| crystal | symmetry | case | theory | remark | result |
|---|---|---|---|---|---|
| 4H-SiC | P63mc | Co on Si's site, on the hexagonal site of Si, net spin 3 μB at charge 0 and 4 μB at charge -1, in a metastable form at charge 0 | DD-r2SCAN | the spin is unsure; such barriers missed their lab check, and real ones can be far lower | Marcus barrier for hole capture in charge state -1 0.42 eV |
| baddeleyite-type hafnium oxide | - | Mo interstitial defect (Mo_i), spin-polarized, total moment 2 μB at charge state +2 and 1 μB at charge state +1, not the lowest-energy structure but a metastable one at charge state +1 | r2SCAN meta-GGA | such barriers missed their lab check, and real ones can be far lower | Marcus barrier for electron capture in charge state +2 0.29 eV |
| beta-silicon nitride | - | substitutional Ge impurity at the N site (GeN), at the N site with 3 Si neighbors (average distance 1.74 Å), spin moment 1 μB in the 0 charge state and 0 μB in the -1 charge state, with the 0 charge state in a metastable structure | DD-r2SCAN | one charge is never the lowest (negative U); it has rearranged away from the named sites; other motions may carry the capture; one vibration describes it poorly; such barriers missed their lab check, and real ones can be far lower | Marcus barrier for hole capture in charge state -1 0.71 eV |
| wurtzite gallium nitride | P6_3mc | substitutional Li impurity at the Ga site paired with a H interstitial defect (Li_Ga–H_i), spin state with total moment 1 μB for defect charge 0 and 0 μB for defect charge -1 | DD-r2SCAN | from an extrapolated curve; such barriers missed their lab check, and real ones can be far lower | Marcus barrier for electron capture in charge state 0 1.81 eV; classical barrier for hole capture at charge state -1 (configuration-coordinate diagram) 0.04 eV; Marcus barrier for hole capture in charge state -1 0.01 eV |
| monoclinic gallium oxide | - | substitutional As impurity at the O site (AsO), at the O site with 3 Ga neighbors (average distance 1.91 Å), spin moment 0 μB in the +3 charge state and 1 μB in the +2 charge state, with the +3 charge state in a metastable structure | HISS | it has rearranged away from the named sites; one charge is never the lowest (negative U); the carrier changes its orbital on the way; such barriers missed their lab check, and real ones can be far lower | Marcus barrier for electron capture in charge state +3 0.00 eV |
| diamond cubic silicon | Fd-3m | vacancy (VSi), spin state with total moment 1 μB for defect charge +1 and 0 μB for defect charge 0 | r2SCAN meta-GGA | the spin is unsure; a lower electronic state was found; the carrier changes its orbital on the way; other motions may carry the capture; may be wrong, to judge by measurements; from an extrapolated curve; such barriers missed their lab check, and real ones can be far lower | Marcus barrier for electron capture in charge state +1 0.16 eV |
| alpha-Al2O3 | R-3c | Br on O's site, net spin 1 μB at charge 0 and 0 μB at charge -1 | r2SCAN meta-GGA | one charge is never the lowest (negative U); from an extrapolated curve; such barriers missed their lab check, and real ones can be far lower | Marcus barrier for electron capture in charge state 0 0.18 eV |
| α-quartz silica | P3_221 | substitutional S impurity at the O site (SO), spin state with total moment 0 μB for defect charge +2 and 1 μB for defect charge +1 | HSE06 hybrid DFT | it has rearranged away from the named sites; the same atoms are lower as another defect; one vibration describes it poorly; from an extrapolated curve; such barriers missed their lab check, and real ones can be far lower | Marcus barrier for electron capture in charge state +2 2.26 eV; Marcus barrier for hole capture in charge state +1 0.65 eV |